Simulation summary

silicon atom jump along Si(0)-Si(III)-O at the interface between Si(001) and SiO2 (model A, entry 1, with Si-Si distance 2.39 Å and Si-O-Si angle 118°) under an applied strain of +4.2%; HSE06 (CP2K, on a learned potential's structure); total-energy change for the migration step 1.95 eV; hopping barrier 2.42 eV
S hopping along S(for O)-Si⁴⁺-S(for O) in amorphous SiO2, model A (around 30: Si-O-Si 127° and 132°); PET-MAD (a learned potential); total-energy change for the migration step 1.31 eV; hopping barrier 1.87 eV
C hopping along C(for Si³⁺)-C(for O)-C(for Si⁴⁺) at a Si(111)/SiO2 interface, model A (across 40: Si-O-Si 159°) at -1.0% strain; HSE06; total-energy change for the migration step -0.00200 eV; hopping barrier 3.94 eV
Li migration in the +1 charge state along the Si⁰–Si²⁺–O path at the Si(001)/SiO2 interface under +4.0% strain (model A, entry 20, Si–Si distance 2.36 Å, Si–O–Si angle 139°); PET-MAD (a learned potential); total-energy change for the migration step -0.831 eV; hopping barrier 0.143 eV
boron diffusing via Si⁰–Si³⁺–O at the -3.0%-strained SiO2/Si(110) interface with net charge +1 (model A, entry 1: Si–Si bond length 2.33 Å, Si–O–Si bond angle 125°); PET-MAD (a learned potential); total-energy change for the migration step -1.15 eV; hopping barrier 1.48 eV